Calculated properties

α-cristobalite SiO2(101) surface with 4.9 single silanol groups per nm², N atom (in C8H17FeN2; bonded to 2 C and Fe; accepting an H bond from O; one of 2 alike) of the adsorbed product of the step O-H* + Fe(iPr-amd)2 → O-Fe(iPr-amd)* + HiPr-amd (iPr-amd = N,N'-diisopropylacetamidinato), coverage = 0.61/nm2 | r²SCAN ΔSCF on r²SCAN+rVV10 geometries (remark: its lab check passed, but had no case like this; the product may have lower forms; less sure, as electrons probably drifted into a level that the hole pulls down) | N 1s BE (vs. E_vac of the adsorbate-free surface, one-point calibration to experiment) 403.14 eV
Ru(0001) surface with a monolayer of hydrogen adsorbed at fcc hollow sites, N atom (in a molecule with no bond to the surface; bonded to 2 N) of intact adsorbed benzotriazole, coverage = 0.99/nm2 | PBEsol ΔSCF on r²SCAN+rVV10 geometries (remark: its lab check passed, but had no case like this; a charge-transfer final state, so the main line may lie higher) | BE(N 1s) relative to the Fermi edge with single-line experimental calibration 399.65 eV
hydroxylated β-Ga2O3(010) surface with 5.8 terminal and 5.8 bridging OH groups per nm², N atom (in C11H25HfN3; bonded to H, 2 C and Hf) of reacted HfCp(NMe2)3 (turned into C11H25HfN3 (with H2 from the slab, on O)), coverage = 0.73/nm2 | r²SCAN ΔSCF on r²SCAN+rVV10 geometries (remark: its lab check passed, but had no case like this; other products may be lower) | N 1s BE (vs. E_vac of the adsorbate-free surface, one-point calibration to experiment) 405.64 eV
hydroxylated m-HfO2(-111) with 2.3 terminal OH, 2.3 bridging OH and 2.3 H2O per nm², N atom (bonded to 2 C, and to Hf of the surface) of intact adsorbed pyridine, coverage = 0.76/nm2 | r²SCAN ΔSCF on r²SCAN+rVV10 geometries (remark: its lab check passed, but had no case like this) | N 1s BE (vs. E_vac of the adsorbate-free surface, one-point calibration to experiment) 404.91 eV
hydroxylated anatase TiO2 (001) facet with 4.7 singly coordinated OH groups per nm², N atom (bonded to 2 H and N, and to Ti of the surface; one of 2 alike) of intact adsorbed N2H4, coverage = 0.78/nm2 | HSE06 ΔSCF on r²SCAN+rVV10 geometries (remark: the real surface's full reconstruction is left out) | N 1s BE (vs. E_vac of the adsorbate-free surface, one-point calibration to experiment) 406.72 eV
clean AlN(10-10) surface, N atom (in C8H24N4Ta; bonded to 2 C and Ta, and to Al of the surface; one of 2 alike) of reacted Ta(NMe2)5 (split into C8H24N4Ta (on Al and N) and C2H6N (on Al)), coverage = 0.59/nm2 | PBEsol ΔSCF on r²SCAN+rVV10 geometries (remark: its lab check passed, but had no case like this; other products may be lower) | N 1s BE (vs. E_vac of the adsorbate-free surface, one-point calibration to experiment) 404.29 eV | nitrogen 1s core-electron binding energy shift (ΔCEBE) from the same level in the substrate 2.93 eV
amorphous InGaZnO4 surface at a coverage of 6.9 OH per nm², N atom (in C6H16HfN2; bonded to 2 C and Hf, and to Ga of the surface) of the adsorbed product of the step O-H* + O-Hf(NEtMe)3* → (O)2Hf(NEtMe)2* + HNEtMe (earlier: Hf(NEtMe)4 binds at O-H and loses NEtMe as HNEtMe), coverage = 0.86/nm2 | r²SCAN ΔSCF on r²SCAN+rVV10 geometries (remark: its lab check passed, but had no case like this; one small patch, and a learned potential made the glass; the surface is metastable, as it has a lower form; the product may have lower forms) | N 1s BE (vs. E_vac of the adsorbate-free surface, one-point calibration to experiment) 403.81 eV
hydroxylated wurtzite ZnO(0001) with a bridging OH density of 5.6 × 10¹⁴ cm⁻², N atom (in C4H12GaN2; bonded to 2 C and Ga, and to Zn of the surface) of the adsorbed product of the step O-H* + Ga(NMe2)3 → O-Ga(NMe2)2* + HNMe2, coverage = 0.92/nm2 | PBEsol ΔSCF on r²SCAN+rVV10 geometries (remark: its lab check passed, but had no case like this; the slab has an unscreened polarization field; the slab's own field lowers the top's lines by roughly 0.2 eV against the substrate's; the product may have lower forms) | N 1s BE (vs. E_vac of the adsorbate-free surface, one-point calibration to experiment) 401.89 eV
bare β-Si3N4(0001), N atom (bonded to 2 C and Si, and to Si of the surface; N-C 1.49 to 1.51 Å, N-Si 2.13 Å, N-surface Si 1.81 Å) of intact adsorbed SiH2(NEt2)2, coverage 0.67 per nm² | r²SCAN ΔSCF on r²SCAN+rVV10 geometries (remark: its lab check passed, but had no case like this; the surface is metastable, as it has a lower form; partly dissociated, with a bond stretched by over 18%; at best metastable, as a reacted form is lower) | N 1s BE (vs. E_vac of the adsorbate-free surface, one-point calibration to experiment) 404.67 eV | nitrogen 1s core-electron binding energy shift (ΔCEBE) from the same level in the substrate 2.04 eV | initial-state component of the N 1s binding energy shift with respect to the substrate line 1.88 eV | ΔBE_final(N 1s) vs. substrate peak 0.16 eV
dimerized Si(100) (2×1) fully covered by OH/H pairs, one per dimer, with the OH groups in line along one side of the row, N atom (in a molecule with no bond to the surface; bonded to 3 C; accepting an H bond from O) of intact adsorbed NEt3, coverage = 0.85/nm2 | r²SCAN ΔSCF on r²SCAN+rVV10 geometries (remark: the surface is metastable, as it has a lower form) | N 1s BE (vs. E_vac of the adsorbate-free surface, one-point calibration to experiment) 404.11 eV
stack of ZrO2 (monoclinic, (010) orientation) between TiN(001) electrodes with its oxygen content raised by 5.5 atoms/nm², N atom (bonded to 1 Al at 1.90 Å and 4 Ti at 1.97 to 2.37 Å; bonded to the added Al; in the electrode's outer plane) at Al on Ti's site (1.0 Å outside the electrode's outer plane) in a stack | r²SCAN ΔSCF (remark: atoms' shifts narrowly missed their lab check; one small model of the interface; atoms move off their sites) | N 1s XPS peak position in binding energy (EF = 0, calibrated to one measured peak) 396.15 eV | ΔEB(N 1s) relative to the electrode-interior average without the defect -1.03 eV
bare (010) surface of NiSi (space group Pnma, b < a and b < c), N atom (bonded to 2 C and Hf, and to Ni of the surface) of intact adsorbed Hf(NEtMe)4, coverage = 0.44/nm2 | r²SCAN ΔSCF on r²SCAN+rVV10 geometries (remark: its lab check passed, but had no case like this; the thin slab distorts; the surface is metastable, as it has a lower form) | BE(N 1s) relative to the Fermi edge with single-line experimental calibration 398.71 eV
amorphous HfO2 between TaN(001) electrodes with 4.8 more O per nm², N atom (bonded to 5 Ta at 2.10 to 2.23 Å; 3.1 Å from the defect's centre; in the electrode's outer plane) at Si on Hf's site (3.0 Å into the amorphous HfO2 from the electrode's outer plane) in a stack | r²SCAN ΔSCF (remark: atoms' shifts narrowly missed their lab check; one small model of the interface; the stack has a lower, rebuilt form; includes a wider rearrangement of the stack) | N 1s XPS peak position in binding energy (EF = 0, calibrated to one measured peak) 397.69 eV | ΔEB(N 1s) relative to the electrode-interior average without the defect -0.33 eV
amorphous Al2O3 surface at a coverage of 7.2 OH per nm², N atom (bonded to 2 C and Zr; one of 3 alike) of intact adsorbed Zr(NEtMe)4, coverage = 0.45/nm2 | PBEsol ΔSCF on r²SCAN+rVV10 geometries (remark: its lab check passed, but had no case like this; one small patch, and a learned potential made the glass; the surface is metastable, as it has a lower form; at best metastable, as a reacted form is lower; a bond of the surface opens) | N 1s BE (vs. E_vac of the adsorbate-free surface, one-point calibration to experiment) 403.09 eV
GaN(10-10), with one NH2 on each top Ga and one H on each top N, surface N atom (bonded to 3 H and Ga; donating an H bond to N, donating an H bond to O; 0.1 Å above the adsorbate-free surface's top heavy atom) beside reacted acetylacetone (enol) (split into C5H7O2 (with no bond to the surface) and H (on N)), coverage 1.01 per nm² | PBEsol ΔSCF on r²SCAN+rVV10 geometries (remark: its lab check passed, but had no case like this; other products may be lower) | N 1s BE (vs. E_vac of the adsorbate-free surface, one-point calibration to experiment) 403.97 eV | nitrogen 1s core-electron binding energy shift (ΔCEBE) from the same level in the substrate 2.73 eV
pristine iridium (111) substrate, N atom (bonded to H and 2 C, and to Ir of the surface) of intact adsorbed HNEt2, coverage = 0.98/nm2 | r²SCAN ΔSCF on r²SCAN+rVV10 geometries (remark: its lab check passed, but had no case like this) | BE(N 1s) relative to the Fermi edge with single-line experimental calibration 399.61 eV
adsorbate-free cubic-phase TaN(100) with structural distortion, N atom (bonded to 2 C and Hf) of intact adsorbed Hf(NMe2)4, coverage = 0.65/nm2 | RPBE ΔSCF on r²SCAN+rVV10 geometries (remark: its lab check passed, but had no case like this; the thin slab distorts; the surface is metastable, as it has a lower form; the slab is probably too thin, so it may be 0.4 eV off; the hole is probably overscreened in this small cell; a charge-transfer final state, so the main line may lie higher) | BE(N 1s) relative to the Fermi edge with single-line experimental calibration 399.14 eV | nitrogen 1s core-electron binding energy shift (ΔCEBE) from the same level in the substrate 0.69 eV
(0001) face of hexagonal-phase La2O3 after hydroxylation, with OH at an areal density of 10.0 nm⁻², N atom (in C12H29N3Ta; bonded to C and Ta; accepting an H bond from O) of the adsorbed product of the step O-H* + Ta(NtBu)(NEt2)3 → O-Ta(NtBu)(NEt2)2* + HNEt2, coverage = 0.83/nm2 | HSE06 ΔSCF on r²SCAN+rVV10 geometries (remark: its lab check passed, but had no case like this; one of several forms of this termination; the surface is metastable, as it has a lower form; the product may have lower forms; a little less sure, as it converged slowly) | N 1s BE (vs. E_vac of the adsorbate-free surface, one-point calibration to experiment) 399.74 eV
NH-terminated TiN(111) (1 ML of NH on the sites of the next N layer), surface N atom (bonded to H and 3 Ti, and to Al of the adsorbate; donating an H bond to N; 0.2 Å above the adsorbate-free surface's top heavy atom) beside intact adsorbed AlMe3, coverage = 1.08/nm2 | r²SCAN ΔSCF on r²SCAN+rVV10 geometries (remark: its lab check passed, but had no case like this; an idealized termination) | BE(N 1s) relative to the Fermi edge with single-line experimental calibration 396.95 eV | nitrogen 1s core-electron binding energy shift (ΔCEBE) from the same level in the substrate -0.27 eV | initial-state component of the N 1s binding energy shift with respect to the substrate line -0.84 eV | ΔBE_final(N 1s) vs. substrate peak 0.57 eV
pristine platinum (111) substrate, N atom (in FN; bonded to F, and to Pt of the surface) of reacted NF3 (split into FN (on Pt) and 2 × F (on Pt)), coverage = 0.94/nm2 | PBEsol ΔSCF on r²SCAN+rVV10 geometries (remark: its lab check passed, but had no case like this; other products may be lower) | BE(N 1s) relative to the Fermi edge with single-line experimental calibration 398.50 eV
clean InP(110) surface, N atom (in NH2; bonded to 2 H, and to In of the surface) of the adsorbed product of the step NH3 → NH2* + H* (NH3 dissociates at a bond to H), coverage = 0.68/nm2 | PBEsol ΔSCF on r²SCAN+rVV10 geometries (remark: its lab check passed, but had no case like this; the product may have lower forms) | N 1s BE (vs. E_vac of the adsorbate-free surface, one-point calibration to experiment) 401.63 eV
bare C54-phase TiSi2(001), N atom (bonded to 2 C and Ta; N-C 1.43 to 1.45 Å, N-Ta 2.04 Å; one of 4 alike) of intact adsorbed Ta(NMe2)5, coverage = 0.64/nm2 | PBEsol ΔSCF on r²SCAN+rVV10 geometries (remark: its lab check passed, but had no case like this; the thin slab distorts; the surface is metastable, as it has a lower form; at best metastable, as a reacted form is lower; the hole is probably overscreened in this small cell) | BE(N 1s) relative to the Fermi edge with single-line experimental calibration 398.62 eV
pristine molybdenum (110) substrate, N atom (bonded to 2 C and Mo, and to Mo of the surface; one of 3 alike) of intact adsorbed Mo(NMe2)4, coverage = 0.89/nm2 | r²SCAN ΔSCF on r²SCAN+rVV10 geometries (remark: its lab check passed, but had no case like this; partly dissociated, with a bond stretched by over 18%) | BE(N 1s) relative to the Fermi edge with single-line experimental calibration 398.47 eV
simulation model 2 of a non-crystalline SiO2 layer over non-crystalline InGaZnO4, added N atom (bonded to 1 Ga at 1.90 Å, 1 Zn at 1.92 Å and 2 In at 2.07 to 2.36 Å; 1.6 Å into the amorphous InGaZnO4 from the interface) at an O vacancy with 2 N in place of 2 O beside it (charge 0; 2.6 Å into the amorphous InGaZnO4 from the interface) in a stack | r²SCAN ΔSCF on HSE06 geometries (remark: atoms' shifts narrowly missed their lab check; one small model of the interface; includes a wider rearrangement of the stack; atoms move off their sites) | N 1s core-level binding energy referenced to the a-InGaZnO4 VBM (calibrated against one experimental line) 394.68 eV
bare Cu(100), N atom (in H3N2; bonded to H and N, and to 2 Cu of the surface) of the adsorbed product of the step N2H4 → NHNH2* + H* (N2H4 dissociates at a bond to H), coverage 0.99 per nm² | RPBE ΔSCF on r²SCAN+rVV10 geometries (remark: the product may have lower forms) | BE(N 1s) relative to the Fermi edge with single-line experimental calibration 398.74 eV
amorphous SiO2 between TiN(001) electrodes with 1.7 more O per nm², N atom (bonded to 6 Ti at 2.02 to 2.15 Å; 3.0 Å from the defect's centre; 4.2 Å into the electrode from the electrode's other outer plane) at O on N's site (4.2 Å into the electrode from the electrode's outer plane) in a stack | r²SCAN ΔSCF (remark: atoms' shifts narrowly missed their lab check; one small model of the interface) | N 1s XPS peak position in binding energy (EF = 0, calibrated to one measured peak) 397.38 eV | ΔEB(N 1s) relative to the electrode-interior average without the defect 0.15 eV
nitrided SiO2 film on a 4H-SiC(11-20) substrate, N atom (bonded to 1 H at 1.03 Å and 3 Si at 1.83 to 1.90 Å; bonded to the added H; 0.8 Å into the 4H-SiC from the interface) at interstitial H (charge +1; at the interface) in a stack | HSE06 ΔSCF (remark: atoms' shifts narrowly missed their lab check; one small model of the interface) | N 1s BE (vs. 4H-SiC VBM, calibrated to one measured line) 398.94 eV
bare Ge(100), with buckled dimers (p(2×2)), N atom (in C6H18N3Sn; bonded to 2 C and Sn, and to Ge of the surface; one of 2 alike) of the adsorbed product of the step Sn(NMe2)4 → Sn(NMe2)3* + NMe2*, coverage 0.78 per nm² | HSE06 ΔSCF on r²SCAN+rVV10 geometries (remark: its lab check passed, but had no case like this; the product may have lower forms) | N 1s BE (vs. E_vac of the adsorbate-free surface, one-point calibration to experiment) 404.06 eV
clean Cu2O(111) surface, N atom (bonded to 2 C and Hf) of intact adsorbed HfCp(NMe2)3, coverage = 0.81/nm2 | HSE06 ΔSCF on r²SCAN+rVV10 geometries (remark: its lab check passed, but had no case like this; another termination may be more stable; the surface is metastable, as it has a lower form; partly dissociated, with a bond stretched by over 18%) | N 1s BE (vs. E_vac of the adsorbate-free surface, one-point calibration to experiment) 402.98 eV
pristine monoclinic ZrO2(-111), N atom (bonded to 3 Si, and to Zr of the surface) of intact adsorbed trisilylamine, coverage = 0.75/nm2 | r²SCAN ΔSCF on r²SCAN+rVV10 geometries (remark: its lab check passed, but had no case like this; at best metastable, as a reacted form is lower) | N 1s BE (vs. E_vac of the adsorbate-free surface, one-point calibration to experiment) 402.39 eV
amorphous Al2O3 between TiN(001) electrodes with 5.2 more O per nm², N atom (bonded to 5 Ti at 2.04 to 2.20 Å; 2.3 Å from the defect's centre; in the electrode's outer plane) at Si on Al's site (2.2 Å into the amorphous Al2O3 from the electrode's outer plane) in a stack | r²SCAN ΔSCF (remark: atoms' shifts narrowly missed their lab check; one small model of the interface; the stack has a lower, rebuilt form) | N 1s XPS peak position in binding energy (EF = 0, calibrated to one measured peak) 396.48 eV | ΔEB(N 1s) relative to the electrode-interior average without the defect -0.81 eV